DFT results

* CoCa5O6 (C2/m), neutral interstitial H atom, 36 atoms per supercell: r²SCAN net spin magnetic moment per cell 8 μ_B, largest local magnetic moment (spin contribution) 2.662 μ_B
* Na5WNO4 (Cmc21), C substituting for N, 1 in 4: r2SCAN+D3(BJ) net spin magnetic moment per cell 1 μ_B, largest local magnetic moment (spin contribution) 0.403 μ_B
* HgCu2SiS4 (Pmn2_1), vanadium substitutional on Si, 1 in every 4 substituted: r2SCAN+D3(BJ) net spin magnetic moment per cell 1 μ_B, largest local magnetic moment (spin contribution) 1.083 μ_B
* MgHOF (Pnma), P substitutional on O, 1 in every 8 substituted: r²SCAN net spin magnetic moment per cell 1 μ_B
* ordered Hf0.5Zr0.5O2 (I4_1/a), neutral vacancy on the Zr sublattice, 24 atoms per supercell: r²SCAN net spin magnetic moment per cell 3.999 μ_B, largest local magnetic moment (spin contribution) 0.670 μ_B
* sphalerite-type cadmium telluride, Ni substitutional on Cd, 1 in every 16 substituted: r²SCAN net spin magnetic moment per cell 2 μ_B, largest local magnetic moment (spin contribution) 1.163 μ_B
* TaNbV2O6 (R3), W substituting for V (site 1 of 2), 1 in 8: HISS net spin magnetic moment per cell 15 μ_B, largest local magnetic moment (spin contribution) 2.337 μ_B
* UCaLiF8 (I-4), neutral interstitial H atom, 33 atoms per supercell: GGA-PBEsol net spin magnetic moment per cell 4 μ_B, largest local magnetic moment (spin contribution) 1.170 μ_B
* InAl5PAs5 (P1), neutral As vacancy (site 1 of 5), 36-atom cell: GGA-PBEsol (remark: doubtful: the moment doesn't fit the electron count, so bands are partly filled on this k-mesh) net spin magnetic moment per cell 0.833 μ_B, largest local magnetic moment (spin contribution) 0.052 μ_B
* Al6As5Sb (R3), Sn substitutional on Sb, 1 in every 4 substituted: HSE (remark: doubtful) net spin magnetic moment per cell 0.500 μ_B, largest local magnetic moment (spin contribution) 0.103 μ_B
* AuLaS2 (Pbcm), As substitutional on S (5-fold site), 1 in every 16 substituted: TM net spin magnetic moment per cell 0.910 μ_B, largest local magnetic moment (spin contribution) 0.161 μ_B
* Al4In2P5As (P3m1), neutral vacancy on the Al sublattice (site 3 of 4), 48 atoms per supercell: GGA-PBEsol (remark: doubtful: the moment doesn't fit the electron count, so bands are partly filled on this k-mesh) net spin magnetic moment per cell 1.15 μ_B, largest local magnetic moment (spin contribution) 0.175 μ_B
* AgCa2NaBr6 (R3), Lu substitutional on Ca (site 1 of 2), 1 in every 6 substituted: GAM (remark: doubtful: the moment doesn't fit the electron count, so bands are partly filled on this k-mesh) net spin magnetic moment per cell 0.778 μ_B, largest local magnetic moment (spin contribution) 0.226 μ_B
* Al7P2AsSb4 (R3m), Ge substitutional on Sb (site 1 of 4), 1 in every 16 substituted: N12 (remark: doubtful: the moment doesn't fit the electron count, so bands are partly filled on this k-mesh) net spin magnetic moment per cell 0.547 μ_B, largest local magnetic moment (spin contribution) 0.054 μ_B
* Ba3V2O8 (R-3m), Te substituting for V, 12.5% Te: HSE net spin magnetic moment per cell 1 μ_B, largest local magnetic moment (spin contribution) 0.204 μ_B
* La3SbO3 (C2/m), Ge substitutional on Sb, 25% Ge doping: PBEsol+D3(BJ) (remark: doubtful) net spin magnetic moment per cell 0.000 μ_B, largest local magnetic moment (spin contribution) 0.000 μ_B
* KCsSeF6 (P312), neutral K self-interstitial, 27 atoms per supercell: PBEsol+D3 net spin magnetic moment per cell 1 μ_B, largest local magnetic moment (spin contribution) 0.180 μ_B
* Ca3NSb (P6_3/mmc), Si substitutional on Sb, 1 in every 6 substituted: TASK (remark: doubtful) net spin magnetic moment per cell 0.111 μ_B, largest local magnetic moment (spin contribution) 0.016 μ_B
* NiNbSi2 (P4/nmm), neutral Si-on-Nb antisite, 32 atoms per supercell: OFR2 (remark: doubtful) net spin magnetic moment per cell 2.589 μ_B
* AuFr4Cl3 (Cmmm), neutral Fr self-interstitial, 32 atoms per supercell: HLE17 (remark: doubtful) net spin magnetic moment per cell 1 μ_B
* beta′-molybdenum trioxide, Ni substitutional on Mo (site 1 of 2), 1 in every 8 substituted: TASK net spin magnetic moment per cell 2 μ_B, largest local magnetic moment (spin contribution) 0.915 μ_B
* sulfur trioxide (P2_1/c), Cu substitutional on S, 1 in every 8 substituted: TASK net spin magnetic moment per cell 3 μ_B, largest local magnetic moment (spin contribution) 1.184 μ_B
* MnCsO6At (P312), neutral interstitial Cu atom, 27 atoms per supercell: GGA-PBEsol net spin magnetic moment per cell 8 μ_B, largest local magnetic moment (spin contribution) 2.419 μ_B
* layered lithium niobite, Ni substitutional on Li, 1 in every 8 substituted: LAK net spin magnetic moment per cell 1 μ_B, largest local magnetic moment (spin contribution) 1.197 μ_B